DFT results

With DFT-PBE, we obtain for the (110) surface of HfS2 [I-42d] (5.8 Å film) (remark: doubtful: the cells may differ in a second way, such as a distortion that only some of them made, so their differences needn't come from the stated change) a CBM depth below vacuum of 4.6 eV.

Calculations on a (100)-oriented film of Ga$_2$Al$_2$P$_3$Cl$_3$ (about 10 Å thick, orientation given in the ordered crystal's axes, with nitrogen in place of the outermost phosphorus) with HSE06@PBE yield a CBM depth below vacuum of 4.0 eV.

With DFT (LDA), we obtain for the (100) surface of Ca4PSbO [I4mm] (9.1 Å film) a CBM depth below vacuum of 1.8 eV.

With LAK, we obtain for the (111) surface of SnF2 [Fm-3m] (13.4 Å film) a CBM depth below vacuum of 1.8 eV.

With DFT (LDA), we obtain for the (10$\bar{1}$1) surface plane of BaMg$_2$Sb$_2$ [P$\bar{3}$m1, no. 164] (11.2 Å thick film) a CBM depth below vacuum of 3.8 eV.

With HSE06@PBE, we obtain for the (110) surface plane of zinc-blende GaN (8.0 Å thick film) a CBM depth below vacuum of 4.1 eV. Experimentally, GaN (P63mc) has an electron affinity of 4.1 eV (n-type).

Calculations on a two-dimensional crystal of ordered Mo$_{0.75}$W$_{0.25}$S$_2$ with LAK yield a CBM depth below vacuum of 4.1 eV.

With DFT-HSE06, we obtain for a (110)-oriented film of TiSnS$_4$ (about 8 Å thick, orientation given in the ordered crystal's axes, with tellurium in place of the outermost sulfur) a CBM depth below vacuum of 5.3 eV.

Calculations on the (11-20) surface of Al2CS [P3m1] (8.6 Å film) with DFT-PBE yield a CBM depth below vacuum of 3.3 eV.

With optB86b-vdW, we obtain for the (010) surface plane of Cd$_3$S$_2$Se [Imm2, no. 44] (6.3 Å thick film) a CBM depth below vacuum of 4.3 eV.

With PBE+D3(BJ), we obtain for the (100) surface plane of In$_3$Ga$_2$As$_4$Sb [Imm2, no. 44] (4.2 Å thick film) a CBM depth below vacuum of 3.9 eV.

Calculations on the (100) surface plane of Mg$_2$SnSiN$_4$ [I$\bar{4}$, no. 82] (4.7 Å thick film) with DFT-HSE06 yield a CBM depth below vacuum of 3.2 eV.

With DFT-PBEsol, we obtain for the (001) surface plane of rock-salt CsCl [Fm$\bar{3}$m, no. 225] (13.8 Å thick film) a CBM depth below vacuum of 1.1 eV.

With DFT-PBEsol, we obtain for the (11$\bar{2}$0) surface plane of RbSbF$_6$ [R$\bar{3}$, no. 148] (15.5 Å thick film) a CBM depth below vacuum of 4.6 eV.

With HSE03, we obtain for a two-dimensional crystal of Hf$_4$Zr$_2$Se$_{11}$S a CBM depth below vacuum of 5.0 eV.

With DFT (LDA), we obtain for the (001) surface plane of CsI [Fm$\bar{3}$m, no. 225] (11.7 Å thick film) a CBM depth below vacuum of 1.8 eV. Experimentally, CsI (Pm-3m) has an electron affinity of 0.1 eV.